Relaxed structures from a DFT study of these cases:
- RuO4 adsorbed on chlorinated monoclinic HfO2(-111), with 2.3 terminal Cl and 6.9 bridging Cl per nm²
- the reaction Cl* + RuO4 → RuO4Cl* (bound by one of its O in the place of that Cl) on chlorinated monoclinic HfO2(-111), with 2.3 terminal Cl and 6.9 bridging Cl per nm²

They can include metastable forms and reference structures, such as a clean host or a free molecule. Learned potentials proposed many of the starting structures, and made any amorphous part.

A slab (Cl24Hf36O64Ru), relaxed in r2SCAN+rVV10 with the first 42 atoms held:
125
Lattice="11.8704 0 0 -4.9449 11.0328 0 0 0 27.5" pbc="T T F"
Cl 4.512 2.11 6
Cl -1.092 5.788 6.001
Cl 5.172 9.465 6
Cl -0.351 2.509 6.469
Cl 5.913 6.187 6.468
Cl 0.31 9.863 6.469
Cl 7.944 3.608 6.684
Cl 2.34 7.286 6.684
Cl -3.265 10.963 6.684
Cl 7.888 0.628 6.99
Cl 2.283 4.305 6.99
Cl -3.322 7.982 6.99
O 10.39 0.469 8.192
Hf 9.594 2.335 8.177
O 4.785 4.146 8.191
Hf 3.989 6.012 8.177
O -0.821 7.824 8.192
Hf -1.616 9.69 8.177
Hf 3.752 2.41 8.281
Hf -1.853 6.087 8.281
Hf 4.412 9.765 8.281
O 4.139 0.48 8.472
O -1.466 4.158 8.473
O 4.799 7.835 8.473
Hf 6.124 0.074 8.667
Hf 0.519 3.752 8.666
Hf 6.784 7.429 8.666
O 1.78 2.051 8.759
O 8.045 5.728 8.76
O 2.44 9.406 8.759
Hf 0.452 0.42 8.874
Hf 6.717 4.098 8.874
Hf 1.112 7.775 8.874
O 5.896 2.092 9.122
O 0.29 5.77 9.122
O 6.556 9.447 9.122
O -0.585 2.196 9.509
O 5.68 5.873 9.509
O 0.076 9.551 9.509
O 8.383 2.891 9.671
O 2.778 6.569 9.671
O -2.828 10.246 9.671
O 3.76 2.921 10.387
O -1.845 6.599 10.389
O 4.419 10.277 10.388
O 6.623 0.19 10.748
O 1.019 3.868 10.747
O 7.285 7.545 10.747
O 0.23 0.289 10.985
O 6.495 3.967 10.985
O 0.889 7.645 10.985
Hf 5.439 2.032 11.283
Hf -0.166 5.709 11.282
Hf 6.098 9.388 11.284
O 4.853 7.765 11.449
O 4.191 0.409 11.451
O -1.413 4.087 11.451
Hf -0.273 2.316 11.624
Hf 5.993 5.992 11.623
Hf 0.387 9.67 11.623
Hf 8.528 3.477 11.668
Hf 2.923 7.157 11.665
Hf -2.683 10.832 11.667
O 9.672 1.692 11.828
O 4.067 5.369 11.828
O -1.538 9.045 11.83
Hf 8.429 0.062 11.982
Hf 2.825 3.739 11.98
Hf -2.783 7.416 11.98
O 1.754 1.819 12.296
O 8.02 5.497 12.296
O 2.414 9.176 12.295
O 7.239 1.909 12.515
O 1.635 5.588 12.512
O -3.973 9.263 12.517
O 4.496 2.842 12.882
O -1.109 6.518 12.885
O 5.157 10.199 12.884
O -0.126 2.904 13.645
O 6.145 6.583 13.642
O 0.536 10.26 13.643
O 3.244 7.267 13.747
O 8.845 3.587 13.751
O -2.366 10.938 13.751
O 7.974 0.001 14.146
O 2.372 3.68 14.142
O -3.232 7.355 14.145
Hf 1.545 1.678 14.412
Hf 7.812 5.352 14.414
Hf 2.208 9.034 14.413
O 0.208 0.057 14.51
O 6.47 3.735 14.503
O 0.869 7.417 14.499
Hf 7.73 2.023 14.573
Hf 2.132 5.703 14.563
Hf -3.479 9.376 14.571
O 9.716 1.622 14.809
O 4.115 5.301 14.803
O -1.495 8.975 14.816
Hf 4.497 3.369 14.989
Hf -1.103 7.043 14.981
Hf 5.16 10.725 14.993
O 3.461 1.628 15.113
Hf -1.356 3.442 15.145
O -2.144 5.306 15.124
Hf 4.913 7.122 15.136
O 4.126 8.985 15.114
Hf -0.695 10.798 15.138
Cl 0.386 5.147 16.242
Cl 5.978 1.466 16.265
Cl 6.648 8.821 16.268
Cl 0.318 2.172 16.608
Cl 6.575 5.843 16.606
Cl 0.972 9.519 16.607
Cl 8.567 3.251 16.797
Cl 2.985 6.938 16.802
Cl -2.62 10.614 16.813
Cl 3.768 3.669 17.284
Cl -1.827 7.34 17.291
Cl 4.447 11.023 17.289
O -1.043 4.289 18.823
O 0.808 6.294 19.169
Ru -0.37 5.366 19.934
O -1.563 6.36 20.575
O 0.344 4.492 21.18

A slab (Cl24Hf36O64Ru), relaxed in r2SCAN+rVV10 with the first 42 atoms held:
125
Lattice="11.8704 0 0 -4.9449 11.0328 0 0 0 27.5" pbc="T T F"
Cl 4.512 2.11 6
Cl -1.092 5.788 6.001
Cl 5.172 9.465 6
Cl -0.351 2.509 6.469
Cl 5.913 6.187 6.468
Cl 0.31 9.863 6.469
Cl 7.944 3.608 6.684
Cl 2.34 7.286 6.684
Cl -3.265 10.963 6.684
Cl 7.888 0.628 6.99
Cl 2.283 4.305 6.99
Cl -3.322 7.982 6.99
O 10.39 0.469 8.192
Hf 9.594 2.335 8.177
O 4.785 4.146 8.191
Hf 3.989 6.012 8.177
O -0.821 7.824 8.192
Hf -1.616 9.69 8.177
Hf 3.752 2.41 8.281
Hf -1.853 6.087 8.281
Hf 4.412 9.765 8.281
O 4.139 0.48 8.472
O -1.466 4.158 8.473
O 4.799 7.835 8.473
Hf 6.124 0.074 8.667
Hf 0.519 3.752 8.666
Hf 6.784 7.429 8.666
O 1.78 2.051 8.759
O 8.045 5.728 8.76
O 2.44 9.406 8.759
Hf 0.452 0.42 8.874
Hf 6.717 4.098 8.874
Hf 1.112 7.775 8.874
O 5.896 2.092 9.122
O 0.29 5.77 9.122
O 6.556 9.447 9.122
O -0.585 2.196 9.509
O 5.68 5.873 9.509
O 0.076 9.551 9.509
O 8.383 2.891 9.671
O 2.778 6.569 9.671
O -2.828 10.246 9.671
O 3.76 2.921 10.388
O -1.846 6.599 10.388
O 4.42 10.276 10.387
O 6.624 0.19 10.747
O 1.02 3.868 10.747
O 7.283 7.545 10.747
O 0.229 0.289 10.985
O 6.495 3.967 10.985
O 0.89 7.644 10.986
Hf 5.44 2.032 11.282
Hf -0.167 5.711 11.284
Hf 6.099 9.387 11.283
O -1.412 4.087 11.45
O 4.192 0.41 11.451
O 4.851 7.764 11.451
Hf -0.273 2.315 11.623
Hf 5.992 5.993 11.623
Hf 0.387 9.671 11.624
Hf 8.528 3.479 11.665
Hf 2.922 7.154 11.668
Hf -2.683 10.832 11.668
O 9.673 1.692 11.828
O 4.067 5.368 11.83
O -1.538 9.047 11.828
Hf 8.43 0.061 11.98
Hf 2.822 3.739 11.98
Hf -2.781 7.418 11.982
O 1.755 1.819 12.296
O 8.02 5.499 12.295
O 2.414 9.175 12.296
O 7.24 1.91 12.513
O 1.632 5.585 12.517
O -3.972 9.264 12.515
O 4.496 2.841 12.884
O -1.108 6.522 12.884
O 5.157 10.198 12.882
O -0.12 2.906 13.642
O 6.141 6.582 13.643
O 0.534 10.259 13.645
O 8.849 3.589 13.747
O 3.239 7.261 13.752
O -2.365 10.941 13.751
O 7.977 0.002 14.142
O 2.373 3.677 14.144
O -3.236 7.357 14.146
Hf 1.547 1.675 14.413
Hf 7.814 5.356 14.413
Hf 2.206 9.033 14.413
O 0.205 0.058 14.503
O 6.474 3.739 14.498
O 0.868 7.413 14.51
Hf 7.737 2.025 14.565
Hf 2.127 5.699 14.572
Hf -3.48 9.378 14.573
O 9.72 1.623 14.804
O 4.111 5.297 14.815
O -1.494 8.978 14.809
Hf 4.502 3.366 14.98
Hf -1.105 7.048 14.993
Hf 5.158 10.724 14.989
O 3.462 1.628 15.122
Hf -1.352 3.445 15.136
O -2.139 5.308 15.114
Hf 4.911 7.12 15.138
O 4.122 8.983 15.112
Hf -0.695 10.797 15.145
Cl 5.991 1.471 16.244
Cl 0.382 5.144 16.268
Cl 6.639 8.821 16.266
Cl 0.31 2.166 16.607
Cl 6.577 5.841 16.607
Cl 0.979 9.527 16.607
Cl 8.59 3.261 16.802
Cl 2.986 6.938 16.813
Cl -2.641 10.608 16.798
Cl 3.771 3.663 17.287
Cl -1.819 7.345 17.288
Cl 4.426 11.023 17.283
O 4.573 0.615 18.828
O 6.392 2.65 19.178
Ru 5.208 1.721 19.934
O 3.987 2.709 20.529
O 5.903 0.88 21.212

A slab (Cl24Hf36O64Ru), relaxed in r2SCAN+rVV10 with the first 42 atoms held:
125
Lattice="11.8704 0 0 -4.9449 11.0328 0 0 0 27.5" pbc="T T F"
Cl 4.512 2.11 6
Cl -1.092 5.788 6.001
Cl 5.172 9.465 6
Cl -0.351 2.509 6.469
Cl 5.913 6.187 6.468
Cl 0.31 9.863 6.469
Cl 7.944 3.608 6.684
Cl 2.34 7.286 6.684
Cl -3.265 10.963 6.684
Cl 7.888 0.628 6.99
Cl 2.283 4.305 6.99
Cl -3.322 7.982 6.99
O 10.39 0.469 8.192
Hf 9.594 2.335 8.177
O 4.785 4.146 8.191
Hf 3.989 6.012 8.177
O -0.821 7.824 8.192
Hf -1.616 9.69 8.177
Hf 3.752 2.41 8.281
Hf -1.853 6.087 8.281
Hf 4.412 9.765 8.281
O 4.139 0.48 8.472
O -1.466 4.158 8.473
O 4.799 7.835 8.473
Hf 6.124 0.074 8.667
Hf 0.519 3.752 8.666
Hf 6.784 7.429 8.666
O 1.78 2.051 8.759
O 8.045 5.728 8.76
O 2.44 9.406 8.759
Hf 0.452 0.42 8.874
Hf 6.717 4.098 8.874
Hf 1.112 7.775 8.874
O 5.896 2.092 9.122
O 0.29 5.77 9.122
O 6.556 9.447 9.122
O -0.585 2.196 9.509
O 5.68 5.873 9.509
O 0.076 9.551 9.509
O 8.383 2.891 9.671
O 2.778 6.569 9.671
O -2.828 10.246 9.671
O 3.76 2.921 10.388
O -1.846 6.598 10.389
O 4.42 10.275 10.387
O 6.624 0.19 10.747
O 1.02 3.868 10.747
O 7.283 7.545 10.747
O 0.229 0.289 10.985
O 6.495 3.967 10.985
O 0.89 7.644 10.985
Hf 5.439 2.032 11.282
Hf -0.168 5.711 11.284
Hf 6.099 9.387 11.284
O -1.412 4.087 11.45
O 4.192 0.41 11.451
O 4.851 7.764 11.452
Hf -0.273 2.315 11.623
Hf 5.992 5.993 11.624
Hf 0.387 9.671 11.624
Hf 8.528 3.479 11.665
Hf 2.922 7.154 11.668
Hf -2.683 10.832 11.668
O 9.672 1.692 11.828
O 4.066 5.368 11.83
O -1.538 9.047 11.828
Hf 8.43 0.061 11.98
Hf 2.822 3.739 11.98
Hf -2.781 7.417 11.982
O 1.755 1.819 12.295
O 8.019 5.499 12.296
O 2.414 9.174 12.297
O 7.239 1.909 12.512
O 1.632 5.585 12.518
O -3.972 9.263 12.515
O 4.496 2.841 12.884
O -1.108 6.523 12.884
O 5.156 10.197 12.883
O -0.121 2.905 13.641
O 6.141 6.581 13.644
O 0.534 10.259 13.646
O 8.848 3.588 13.747
O 3.238 7.26 13.752
O -2.365 10.94 13.751
O 7.976 0.002 14.142
O 2.372 3.677 14.144
O -3.236 7.356 14.147
Hf 1.546 1.675 14.413
Hf 7.813 5.356 14.413
Hf 2.205 9.033 14.413
O 0.205 0.057 14.504
O 6.474 3.739 14.499
O 0.868 7.413 14.511
Hf 7.737 2.025 14.564
Hf 2.126 5.698 14.572
Hf -3.48 9.377 14.573
O 9.72 1.623 14.803
O 4.11 5.297 14.817
O -1.495 8.977 14.81
Hf 4.502 3.365 14.98
Hf -1.105 7.047 14.994
Hf 5.158 10.724 14.99
O 3.462 1.628 15.12
Hf -1.352 3.444 15.136
O -2.139 5.307 15.113
Hf 4.91 7.12 15.139
O 4.122 8.983 15.112
Hf -0.696 10.797 15.145
Cl 5.989 1.472 16.243
Cl 0.381 5.143 16.268
Cl 6.639 8.821 16.267
Cl 0.31 2.165 16.606
Cl 6.574 5.839 16.609
Cl 0.979 9.529 16.609
Cl 8.589 3.262 16.802
Cl 2.985 6.937 16.814
Cl -2.642 10.608 16.797
Cl 3.768 3.661 17.289
Cl -1.823 7.342 17.289
Cl 4.426 11.023 17.283
O 4.584 0.614 18.827
O 6.391 2.662 19.163
Ru 5.235 1.711 19.933
O 4.02 2.68 20.571
O 5.97 0.859 21.182

A slab (Cl24Hf36O64Ru), relaxed in r2SCAN+rVV10 with the first 42 atoms held:
125
Lattice="11.8704 0 0 -4.9449 11.0328 0 0 0 27.5" pbc="T T F"
Cl 4.512 2.11 6
Cl -1.092 5.788 6.001
Cl 5.172 9.465 6
Cl -0.351 2.509 6.469
Cl 5.913 6.187 6.468
Cl 0.31 9.863 6.469
Cl 7.944 3.608 6.684
Cl 2.34 7.286 6.684
Cl -3.265 10.963 6.684
Cl 7.888 0.628 6.99
Cl 2.283 4.305 6.99
Cl -3.322 7.982 6.99
O 10.39 0.469 8.192
Hf 9.594 2.335 8.177
O 4.785 4.146 8.191
Hf 3.989 6.012 8.177
O -0.821 7.824 8.192
Hf -1.616 9.69 8.177
Hf 3.752 2.41 8.281
Hf -1.853 6.087 8.281
Hf 4.412 9.765 8.281
O 4.139 0.48 8.472
O -1.466 4.158 8.473
O 4.799 7.835 8.473
Hf 6.124 0.074 8.667
Hf 0.519 3.752 8.666
Hf 6.784 7.429 8.666
O 1.78 2.051 8.759
O 8.045 5.728 8.76
O 2.44 9.406 8.759
Hf 0.452 0.42 8.874
Hf 6.717 4.098 8.874
Hf 1.112 7.775 8.874
O 5.896 2.092 9.122
O 0.29 5.77 9.122
O 6.556 9.447 9.122
O -0.585 2.196 9.509
O 5.68 5.873 9.509
O 0.076 9.551 9.509
O 8.383 2.891 9.671
O 2.778 6.569 9.671
O -2.828 10.246 9.671
O 3.76 2.922 10.388
O -1.846 6.598 10.387
O 4.42 10.276 10.389
O 6.625 0.19 10.748
O 1.018 3.868 10.747
O 7.284 7.545 10.747
O 0.229 0.289 10.985
O 6.495 3.967 10.986
O 0.89 7.644 10.985
Hf 5.438 2.033 11.284
Hf -0.167 5.71 11.283
Hf 6.1 9.386 11.282
O 4.192 0.409 11.449
O -1.414 4.086 11.451
O 4.852 7.765 11.45
Hf -0.273 2.315 11.622
Hf 5.992 5.993 11.624
Hf 0.387 9.67 11.623
Hf 8.527 3.477 11.668
Hf 2.922 7.155 11.668
Hf -2.682 10.834 11.665
O 9.672 1.69 11.83
O 4.067 5.37 11.829
O -1.538 9.047 11.828
Hf 8.427 0.061 11.981
Hf 2.824 3.74 11.981
Hf -2.781 7.416 11.98
O 1.755 1.821 12.294
O 8.018 5.497 12.297
O 2.415 9.175 12.296
O 7.238 1.907 12.518
O 1.633 5.587 12.514
O -3.971 9.265 12.513
O 4.497 2.843 12.884
O -1.11 6.52 12.882
O 5.156 10.194 12.885
O -0.123 2.905 13.642
O 6.138 6.584 13.646
O 0.539 10.262 13.641
O -2.362 10.944 13.748
O 8.844 3.583 13.751
O 3.24 7.265 13.752
O 7.978 -0.001 14.146
O 2.371 3.68 14.144
O -3.235 7.357 14.143
Hf 1.549 1.679 14.411
Hf 7.811 5.356 14.414
Hf 2.206 9.031 14.415
O 0.209 0.062 14.497
O 6.473 3.735 14.509
O 0.864 7.414 14.503
Hf 7.732 2.021 14.572
Hf 2.124 5.701 14.569
Hf -3.476 9.38 14.564
O 9.716 1.619 14.815
O 4.11 5.301 14.812
O -1.492 8.979 14.805
Hf 4.5 3.371 14.993
Hf -1.108 7.048 14.991
Hf 5.163 10.72 14.981
O 3.464 1.631 15.116
Hf -1.354 3.443 15.136
O -2.143 5.306 15.111
Hf 4.912 7.12 15.146
O 4.12 8.983 15.129
Hf -0.692 10.8 15.137
Cl 6.652 8.83 16.249
Cl 5.987 1.467 16.268
Cl 0.374 5.142 16.262
Cl 0.314 2.167 16.605
Cl 6.584 5.851 16.607
Cl 0.97 9.523 16.605
Cl 8.59 3.26 16.812
Cl 2.957 6.93 16.798
Cl -2.621 10.616 16.808
Cl 3.787 3.669 17.29
Cl -1.831 7.343 17.284
Cl 4.449 11.026 17.291
O 5.239 7.944 18.814
O 2.741 8.938 19.413
Ru 4.295 8.683 20.003
O 4.986 10.142 20.47
O 4.211 7.667 21.34

A slab (Cl24Hf36O64Ru), relaxed in r2SCAN+rVV10 with the first 42 atoms held:
125
Lattice="11.8704 0 0 -4.9449 11.0328 0 0 0 27.5" pbc="T T F"
Cl 4.512 2.11 6
Cl -1.092 5.788 6.001
Cl 5.172 9.465 6
Cl -0.351 2.509 6.469
Cl 5.913 6.187 6.468
Cl 0.31 9.863 6.469
Cl 7.944 3.608 6.684
Cl 2.34 7.286 6.684
Cl -3.265 10.963 6.684
Cl 7.888 0.628 6.99
Cl 2.283 4.305 6.99
Cl -3.322 7.982 6.99
O 10.39 0.469 8.192
Hf 9.594 2.335 8.177
O 4.785 4.146 8.191
Hf 3.989 6.012 8.177
O -0.821 7.824 8.192
Hf -1.616 9.69 8.177
Hf 3.752 2.41 8.281
Hf -1.853 6.087 8.281
Hf 4.412 9.765 8.281
O 4.139 0.48 8.472
O -1.466 4.158 8.473
O 4.799 7.835 8.473
Hf 6.124 0.074 8.667
Hf 0.519 3.752 8.666
Hf 6.784 7.429 8.666
O 1.78 2.051 8.759
O 8.045 5.728 8.76
O 2.44 9.406 8.759
Hf 0.452 0.42 8.874
Hf 6.717 4.098 8.874
Hf 1.112 7.775 8.874
O 5.896 2.092 9.122
O 0.29 5.77 9.122
O 6.556 9.447 9.122
O -0.585 2.196 9.509
O 5.68 5.873 9.509
O 0.076 9.551 9.509
O 8.383 2.891 9.671
O 2.778 6.569 9.671
O -2.828 10.246 9.671
O 3.76 2.921 10.389
O -1.846 6.599 10.388
O 4.42 10.276 10.388
O 6.624 0.19 10.748
O 1.02 3.868 10.747
O 7.283 7.545 10.747
O 0.229 0.289 10.985
O 6.495 3.967 10.985
O 0.89 7.644 10.985
Hf 5.44 2.031 11.282
Hf -0.167 5.711 11.284
Hf 6.099 9.387 11.283
O -1.412 4.087 11.45
O 4.192 0.409 11.45
O 4.851 7.764 11.451
Hf -0.273 2.315 11.623
Hf 5.992 5.993 11.623
Hf 0.386 9.671 11.624
Hf 8.528 3.479 11.665
Hf 2.922 7.154 11.667
Hf -2.683 10.832 11.667
O 9.672 1.692 11.828
O 4.066 5.368 11.83
O -1.538 9.047 11.828
Hf 8.43 0.062 11.98
Hf 2.821 3.739 11.98
Hf -2.781 7.417 11.982
O 1.755 1.819 12.296
O 8.02 5.498 12.295
O 2.413 9.175 12.296
O 7.24 1.91 12.513
O 1.632 5.585 12.518
O -3.972 9.264 12.515
O 4.496 2.84 12.884
O -1.109 6.522 12.884
O 5.156 10.197 12.882
O -0.121 2.906 13.642
O 6.141 6.582 13.643
O 0.534 10.261 13.646
O 8.849 3.589 13.747
O 3.239 7.261 13.751
O -2.365 10.941 13.751
O 7.977 0.002 14.142
O 2.373 3.676 14.144
O -3.236 7.357 14.146
Hf 1.547 1.675 14.413
Hf 7.814 5.357 14.413
Hf 2.205 9.034 14.412
O 0.204 0.058 14.503
O 6.474 3.74 14.497
O 0.868 7.413 14.51
Hf 7.737 2.026 14.563
Hf 2.126 5.699 14.572
Hf -3.48 9.378 14.572
O 9.72 1.623 14.805
O 4.111 5.297 14.815
O -1.494 8.978 14.81
Hf 4.502 3.366 14.979
Hf -1.105 7.048 14.993
Hf 5.157 10.724 14.988
O 3.462 1.627 15.125
Hf -1.352 3.445 15.137
O -2.14 5.308 15.114
Hf 4.911 7.12 15.137
O 4.121 8.983 15.112
Hf -0.695 10.797 15.147
Cl 5.992 1.473 16.243
Cl 0.381 5.145 16.268
Cl 6.638 8.82 16.264
Cl 0.312 2.167 16.608
Cl 6.575 5.84 16.608
Cl 0.979 9.528 16.608
Cl 8.59 3.261 16.804
Cl 2.985 6.938 16.813
Cl -2.646 10.606 16.797
Cl 3.764 3.665 17.285
Cl -1.821 7.344 17.289
Cl 4.429 11.022 17.283
O 4.568 0.614 18.793
O 6.35 2.676 19.186
Ru 5.174 1.717 19.917
O 3.931 2.676 20.514
O 5.872 0.871 21.191

A slab (Cl24Hf36O64Ru), relaxed in r2SCAN+rVV10 with the first 42 atoms held:
125
Lattice="11.8704 0 0 -4.9449 11.0328 0 0 0 27.5" pbc="T T F"
Cl 4.512 2.11 6
Cl -1.092 5.788 6.001
Cl 5.172 9.465 6
Cl -0.351 2.509 6.469
Cl 5.913 6.187 6.468
Cl 0.31 9.863 6.469
Cl 7.944 3.608 6.684
Cl 2.34 7.286 6.684
Cl -3.265 10.963 6.684
Cl 7.888 0.628 6.99
Cl 2.283 4.305 6.99
Cl -3.322 7.982 6.99
O 10.39 0.469 8.192
Hf 9.594 2.335 8.177
O 4.785 4.146 8.191
Hf 3.989 6.012 8.177
O -0.821 7.824 8.192
Hf -1.616 9.69 8.177
Hf 3.752 2.41 8.281
Hf -1.853 6.087 8.281
Hf 4.412 9.765 8.281
O 4.139 0.48 8.472
O -1.466 4.158 8.473
O 4.799 7.835 8.473
Hf 6.124 0.074 8.667
Hf 0.519 3.752 8.666
Hf 6.784 7.429 8.666
O 1.78 2.051 8.759
O 8.045 5.728 8.76
O 2.44 9.406 8.759
Hf 0.452 0.42 8.874
Hf 6.717 4.098 8.874
Hf 1.112 7.775 8.874
O 5.896 2.092 9.122
O 0.29 5.77 9.122
O 6.556 9.447 9.122
O -0.585 2.196 9.509
O 5.68 5.873 9.509
O 0.076 9.551 9.509
O 8.383 2.891 9.671
O 2.778 6.569 9.671
O -2.828 10.246 9.671
O 3.759 2.921 10.387
O -1.845 6.599 10.389
O 4.42 10.276 10.388
O 6.623 0.19 10.747
O 1.019 3.868 10.747
O 7.285 7.545 10.747
O 0.23 0.289 10.985
O 6.495 3.967 10.985
O 0.889 7.644 10.985
Hf 5.438 2.032 11.283
Hf -0.166 5.709 11.283
Hf 6.099 9.388 11.284
O -1.413 4.087 11.45
O 4.853 7.764 11.449
O 4.191 0.409 11.45
Hf -0.273 2.316 11.624
Hf 5.993 5.992 11.623
Hf 0.387 9.67 11.623
Hf 8.528 3.478 11.667
Hf 2.923 7.156 11.666
Hf -2.683 10.832 11.668
O 9.673 1.692 11.829
O 4.067 5.369 11.829
O -1.539 9.045 11.83
Hf 8.43 0.062 11.981
Hf 2.825 3.739 11.981
Hf -2.783 7.416 11.981
O 1.753 1.82 12.297
O 8.02 5.497 12.296
O 2.415 9.176 12.295
O 7.239 1.909 12.513
O 1.634 5.587 12.515
O -3.973 9.263 12.518
O 4.495 2.841 12.882
O -1.109 6.518 12.885
O 5.157 10.198 12.883
O -0.126 2.908 13.646
O 6.144 6.585 13.641
O 0.536 10.26 13.643
O 3.242 7.267 13.749
O 8.847 3.587 13.75
O -2.366 10.94 13.752
O 7.976 0.001 14.144
O 2.371 3.68 14.145
O -3.233 7.354 14.145
Hf 1.546 1.679 14.414
Hf 7.812 5.353 14.414
Hf 2.208 9.034 14.412
O 0.208 0.059 14.509
O 6.47 3.736 14.5
O 0.869 7.417 14.499
Hf 7.731 2.023 14.567
Hf 2.129 5.702 14.567
Hf -3.479 9.377 14.572
O 9.717 1.623 14.81
O 4.113 5.302 14.807
O -1.494 8.975 14.814
Hf 4.499 3.37 14.991
Hf -1.103 7.044 14.981
Hf 5.16 10.726 14.994
O 3.461 1.63 15.115
Hf -1.353 3.442 15.146
O -2.143 5.305 15.125
Hf 4.914 7.122 15.135
O 4.124 8.986 15.117
Hf -0.695 10.799 15.137
Cl 5.983 1.457 16.257
Cl 0.386 5.156 16.257
Cl 6.646 8.825 16.268
Cl 0.32 2.176 16.608
Cl 6.58 5.849 16.603
Cl 0.968 9.515 16.608
Cl 8.555 3.252 16.79
Cl 2.99 6.938 16.81
Cl -2.621 10.617 16.812
Cl 3.804 3.668 17.29
Cl -1.839 7.348 17.286
Cl 4.447 11.027 17.29
O -1.148 4.272 18.804
O 8.221 5.26 19.411
Ru -2.093 5.005 19.996
O -1.403 6.464 20.463
O 9.7 3.986 21.33
